With PBE+D3(BJ), we obtain for sodium plumbite in P2_12_12_1 a directional harmonic mean hole mass ⟨1/mh*⟩⁻¹ of 1.061 m_0.
With MACE-MPA-0 (machine-learned potential), we obtain for Cd2SSe in P3m1 (+1.5% biaxial strain in the (11-20) plane) (remark: without LO-TO splitting) a maximum zone-center phonon frequency (no LO-TO splitting) of 233 cm-1.
With r²SCAN, we obtain for Rb2MnSe2O6 in R-3m a calculated lowest unoccupied minus highest occupied band energy on the Brillouin-zone sampling grid (can exceed the band gap, 0 if smaller than 0.1 eV) of 3.35 eV.
Calculations on Cd3Se2Te in P3m1 with r²SCAN yield an a-axis lattice constant of 4.438 Å, a cell length c of 10.87 Å, a density of 5.579 g/cm³ and a nearest-neighbor distance averaged over all atoms of 2.683 Å.